{"formula": "Si₂GeC", "sg": "P4̄m2, tetragonal", "xc": "PET-OMAD-S (machine-learned potential)", "remark": "doubtful: the cell and its end members may not have kept one structure", "E_mix (ref. SiC and SiGe, both F4̄3m) [meV per atom]": 370.2}
{"formula": "Si₄Ge₃C", "sg": "P4̄3m, cubic", "xc": "HSE06", "E_mix (ref. SiC and SiGe, both F4̄3m) [meV per atom]": 291.8}